First-principles data

compound; symmetry; case; theory; near-Fermi-level density of states (DOS, window half-width ≈ 0.4 eV) [states/eV per atom]
HfMn4Nb5Ru2; Imm2; intermediate pair; BEEF-vdW; 0.609